AlRuNiFe [No. 216]
functional: r2SCAN
E_form: -0.41 eV atom⁻¹

IrRhSb6 [No. 12]
functional: r2SCAN+rVV10
E_form: -0.41 eV atom⁻¹